[DFT-PBEsol] Y2CSe [P6_3/mmc]: lowest ω_opt(Γ) (< 0 if imaginary) = 68.25 cm⁻¹
[r2SCAN+D3(BJ)] Ir4P4Te3S [R3], biaxially strained by +1.5% in the (0001) plane: strain energy = 7.379 meV/atom, mean biaxial stress (tension positive) = 4.372 GPa
[SevenNet-l3i5 (machine-learned potential)] InAlZn4La6 [I4/mmm]: Voigt–Reuss–Hill shear modulus = 15.62 GPa, Young's modulus (Voigt–Reuss–Hill average) = 42.27 GPa, elastic tensor component C11 = 77.03 GPa, elastic tensor component C12 = 21.95 GPa, elastic tensor component C13 = 44.02 GPa, elastic tensor component C33 = 57.31 GPa
[r2SCAN+D3(BJ)-ATM] GaLaLi2O4 [I-42m]: lowest ω_opt(Γ) (< 0 if imaginary) = 168.7 cm⁻¹, mean electronic dielectric constant ε∞ = 3.765, mean long-wavelength refractive index = 1.940, birefringence n∥ − n⊥ relative to the optic axis = 0.016
[PET-OMat-S (machine-learned potential)] Ga2AlP2As [I-4m2]: bulk modulus B0 = 72 GPa
[HSE12s] TaIr [P4/mmm]: bulk modulus B0 = 310 GPa
[MACE-MPA-0 (machine-learned potential)] ReNi8 [I4/mmm] (remark: without LO-TO splitting): highest Γ-point phonon frequency = 263 cm⁻¹
[PET-OMat-S (machine-learned potential)] Al3PAs2 [I-4m2]: bulk modulus B0 = 72 GPa
[HSE03] SnZnSSe [R-3m]: electronic density of states near the Fermi level (within about 0.2 eV) = 0.047 states/eV per atom
[DFT-r2SCAN] WZr2N3 [Immm]: lowest ω_opt(Γ) (< 0 if imaginary) = -121.1 cm⁻¹
[rVV10] wolframite-type MoMgO4: electron band mass = 1.71 m0
[PET-OMat-S (machine-learned potential)] CrB2 [R-3m]: lowest ω_opt(Γ) (< 0 if imaginary) = 259.5 cm⁻¹
[DFT-PBEsol] Ag8ScZr [P4/m]: electronic density of states near the Fermi level (within about 0.4 eV) = 0.269 states/eV per atom, Voigt–Reuss–Hill shear modulus = 45.60 GPa, Young's modulus (Voigt–Reuss–Hill average) = 121.5 GPa, maximum zone-centre phonon frequency ω_max of the modelled cell = 220.3 cm⁻¹, mixing energy relative to ZrAg4 and ScAg4 in the I4/m structure = -9.379 meV/atom, Poisson's ratio (Hill) = 0.333
[DFT-r2SCAN] InAu3Sc4 [R-3m], biaxially strained by +1% in the (10-10) plane: electronic density of states near the Fermi level (within about 0.2 eV) = 0.679 states/eV per atom, strain energy = 2.022 meV/atom, mean biaxial stress (tension positive) = 1.512 GPa
[BLYP] VZn2Ga [P4/mmm]: lowest ω_opt(Γ) (< 0 if imaginary) = 136.3 cm⁻¹
[DFT-r2SCAN] Co3ScC [Pm-3m]: calculated density = 7.181 g/cm3, mean nearest-neighbour distance = 2.047 Å, lattice constant a = 3.781 Å, mean distance d_avg of the 2 nearest atoms from the Co site = 1.891 Å
[DFT-PBEsol] SrMgO2 [P4/nmm]: enthalpy of formation = -2.72 eV atom⁻¹
[DFT-r2SCAN] AuCo3Ca2 [R-3m]: average volume per atom = 17.1 Å3/atom
[PET-OMat-S (machine-learned potential)] Zn3SeTe2 [P3m1]: lowest ω_opt(Γ) (< 0 if imaginary) = 34.78 cm⁻¹, Tr(κL)/3 at 300 K = 7.943 W m-1 K-1, lattice thermal conductivity perpendicular to the c axis at 300 K = 7.963 W m-1 K-1, lattice thermal conductivity κL along c at 300 K = 7.903 W m-1 K-1, isotopically pure lattice thermal conductivity κ_pure at 300 K, averaged over x, y and z = 8.194 W m-1 K-1
[LC-ωPBE] Cd4ZnTe5 [I-4m2]: elastic tensor component C33 = 69.03 GPa, elastic tensor component C44 = 25.82 GPa, Poisson's ratio (Hill) = 0.334, isotropic aggregate VP = 3.592 km s⁻¹, isotropic aggregate VS = 1.792 km s⁻¹, Debye temperature (elastic) = 188.1 K
[optB88-vdW] TiHf3C2N2 [Pmm2], using the Hf3ZrC2N2 cell parameters: electronic density of states near the Fermi level (within about 0.2 eV) = 0.249 states/eV per atom
[DFT-PBEsol] In5P2As3 [Cm]: Voigt–Reuss–Hill shear modulus = 28.54 GPa, Young's modulus (Voigt–Reuss–Hill average) = 73.85 GPa, Poisson's ratio (Hill) = 0.294, empirically predicted hardness HV = 4.310 GPa, isotropic aggregate VP = 4.299 km s⁻¹, isotropic aggregate VS = 2.323 km s⁻¹
[DFT-r2SCAN] AlB4As5 [R3m]: average volume per atom = 15.4 Å3/atom
[DFT-HSE06] Cd2SeTe [R3m]: calculated smallest valence-to-conduction band gap at the same k-point = 0.990 eV
[SevenNet-l3i5+D3(BJ) (machine-learned potential)] Sr2HFCl2 [P-4m2]: lowest ω_opt(Γ) (< 0 if imaginary) = 97.81 cm⁻¹
[DFT-HSE06] ZnMg4O5 [I4/mmm], biaxially strained by -1.2% in the (001) plane: calculated smallest valence-to-conduction band gap at the same k-point = 5.583 eV
[DFT-HSE06] WV4Zr [F-43m]: lowest ω_opt(Γ) (< 0 if imaginary) = 155.5 cm⁻¹
[DFT-r2SCAN] FeV2 [Cmcm] (remark: without LO-TO splitting): highest Γ-point phonon frequency = 347 cm⁻¹
[DFT-PBEsol] BiGaO3 [Cm]: average volume per atom = 12.9 Å3/atom
[DFT-HSE06] PbCa3F8 [Pm-3m], biaxially strained by +1.6% in the (001) plane: calculated energy gap = 6.38 eV
[MGGAC] BiPSe3 [R3m], at 3 GPa: calculated smallest valence-to-conduction band gap at the same k-point = 0.546 eV
[DFT-PBEsol] Al3InP2Sb2 [Cm]: bulk modulus B0 = 64 GPa